Q: What does HSE06+D3(BJ) give for monoclinic indium gallium bismuth sulfide InGaBi2S2 [Cm]?
A: The conduction-band effective mass is 0.15 m₀.

Q: What does PBEsol give for orthorhombic strontium palladium oxide SrPdO3 [Cmcm]?
A: The Debye temperature from elastic constants is 480.4 K.